Calculated properties

HISS run on missing O atom near the interface of amorphous La2O3 with amorphous SiO2, 1.6 Å from interface 1 in a-SiO2, coordinated by 2 Si (remark: one site in one model; a metastable level in HSE06; a nearby site is lower; a lower state of another sort isn't counted; the same calculation in HSE06 missed its lab check) finished: thermodynamic transition level ε(+1/0) relative to the valence band maximum of amorphous La2O3 = 1.17 eV